{"compound": "ordered W0.75Mo0.25O3", "space_group": "I4mm", "system": "under uniaxial strain of -1.6% in the [110] direction", "method": "DFT-PBEsol", "remark": "doubtful", "harmonic mean of the directional hole effective masses [mₑ]": 1.627}